First-principles data

rev-vdW-DF2 gives Pt5 cluster adsorbed on graphene (unreacted with the surface) (remark: the same calculation in r2SCAN+rVV10 missed its lab check; the flat form may be barely stable, or a saddle) an energy of the heaped or upright form less the flat-lying form of -1.67 eV.